Computed values

* α-cristobalite SiO$_{2}$(101) with a surface Si-H density of 4.9 nm⁻², reaction Si-H* + Hf(NEtMe)4 → Si-NEtMe* + HfH(NEtMe)3 (Hf(NEtMe)4 = tetrakis(ethylmethylamido)hafnium), in-plane cell area 1.63 nm²: r2SCAN+rVV10 length of the new Si-N bond in the product 1.69 Å
* amorphous HfO$_{2}$ film surface with an areal OH density of 6.7/nm², reaction [C2H2N3]* + HfCp(NMe2)3 → NMe2* + [C2H2N3]Hf(C5H5)(NMe2)2* (HfCp(NMe2)3 = (cyclopentadienyl)tris(dimethylamido)hafnium) at a full inhibitor layer of 1,2,4-triazole (bound by triazole + OH* → C2H2N3* + H2O; 4.2 per nm²), less one molecule per cell,, in-plane cell area 1.19 nm²: rev-vdW-DF2//r2SCAN+rVV10 (remark: not checked against measurements; one patch of a glass that a learned potential made) reaction energy (from the separated reactants to the adsorbed products) -0.52 eV